DFT results

crystal  theory  G0W0 offset of the lowest direct gap above the band gap (HSE06 starting point) [eV]
chalcopyrite CuAlTe2  G₀W₀@HSE06  0.00